Task: estimate the r²SCAN result for a (100) slab of CuNd2O4 (I4/mmm) (3.9 Å slab) (remark: doubtful).
Answer: WF 4.44 eV

Q: What does GGA-PBE give for a (110) slab of L10 AlTi (6.0 Å slab)?
A: The WF is 4.05 eV.

Q: What does GGA-PBEsol give for a sheet of HfSnS2Te2 (remark: doubtful)?
A: The WF is 5.64 eV.

Task: estimate the PBE+D3 result for the neutral In_Se defect in a sheet of ordered InSe0.5S0.5 (36-atom host supercell) (remark: doubtful).
Answer: WF 5.27 eV

Q: What does GGA-PBEsol give for a (001) slab of NiCo5 (P2/m) (18.0 Å slab)?
A: The WF is 5.23 eV.

Task: estimate the GGA-PBEsol result for the (001) surface of Sr2AuC (Cmcm) (12.5 Å film).
Answer: WF 2.93 eV

Q: What does GGA-PBE give for a (11-20) slab of IrRu (P-6m2) (8.1 Å slab)?
A: The WF is 4.81 eV.

Q: What does GGA-PBEsol give for a (100) slab of NbTi2Zr2N5 (C2/m) (17.9 Å slab)?
A: The WF is 3.72 eV.

Task: estimate the GGA-PBEsol result for a film with its surfaces parallel to the (101) planes of Cu2BaAs2 (roughly 8 angstroms thick, using the ordered phase's crystallographic axes, outermost arsenic atoms replaced by antimony) (remark: doubtful).
Answer: WF 4.64 eV

Q: What does r²SCAN give for a (110) slab of Nb2TaTiC4 (P4mm) (4.4 Å slab)?
A: The WF is 3.35 eV.

Q: What does rVV10 give for the Bi_Te defect (site 1 of 2) in a sheet of GeSb2Se2Te2 (1/8 substitution) (remark: doubtful)?
A: The WF is 5.78 eV.

Q: What does GGA-PBE give for the (100) surface of C49 TiSi2 (Cmcm) (7.0 Å film)?
A: The WF is 4.28 eV.
When TiSi2 (Fddd) is measured, the work function is 3.95 eV.